DFT-HSE06 predicts that LiCuInAlTe3S (space group P1) has an average nearest-neighbor distance around S (CN = 4) of 2.397 angstrom. DFT-HSE06 gives ScGe2SbS5 (space group No. 8) an average nearest-neighbor distance around S (CN = 4) of 2.664 angstrom. DFT-HSE06 gives gold aluminum sulfide (AuAlS2) (space group No. 13) an average nearest-neighbor distance around S (CN = 4) of 2.398 angstrom. DFT-r2SCAN predicts that Na2InAlSe3S (space group No. 1) has an average nearest-neighbor distance around S (CN = 4) of 2.574 angstrom. DFT-HSE06 gives Cd4Zn2Se3STe2 (space group No. 5) an average nearest-neighbor distance around S (CN = 4) of 2.498 angstrom and an average nearest-neighbor distance around Se (CN = 4) of 2.639 angstrom. DFT-r2SCAN gives Bi2In2SO5 (space group No. 1) an average nearest-neighbor distance around S (CN = 4) of 2.690 angstrom.